Calculated properties

With r2SCAN meta-GGA, we obtain for YNiGa (space group P-62m) a DOS at E_F of 0.77 per eV per atom.
With r2SCAN meta-GGA, we obtain for Co2Y2GeSiC (space group Cm, no. 8) a DOS at E_F of 0.49 per eV per atom.
With r2SCAN meta-GGA, we obtain for Pd2Rh5Fe4 (space group C2/m, no. 12) a DOS at E_F of 0.61 per eV per atom.
With r2SCAN meta-GGA, we obtain for RhNiSrP2 (space group I-4m2, no. 119) a DOS at E_F of 0.73 per eV per atom.
Calculations on MnTeSe (space group F-43m) with r2SCAN meta-GGA yield a DOS at E_F of 0.15 per eV per atom.
With r2SCAN meta-GGA, we obtain for Hf2SrS4 (space group Cmcm, no. 63) a DOS at E_F of 0.28 per eV per atom.
Calculations on Co2LaGe2 (space group I4/mmm, no. 139) with r2SCAN meta-GGA yield a DOS at E_F of 0.64 per eV per atom.
With r2SCAN meta-GGA, we obtain for CuLaBN (space group P4/nmm, no. 129) a DOS at E_F of 0.42 per eV per atom.